Q: What does DD-r2SCAN give for a complex of a lattice vacancy and a lattice vacancy (VSi–VSi) in silicon-I (total magnetization (μB): 1 for q = +1, 0 for q = 0) (remark: may be a broken-symmetry spin state; such barriers missed their lab check, and real ones can be far lower)?
A: The classical hole trapping barrier from configuration-coordinate potential energy curves, defect charge 0 before capture is 0.06 eV and the hole capture barrier from Marcus theory (initial charge state 0) is 0.02 eV.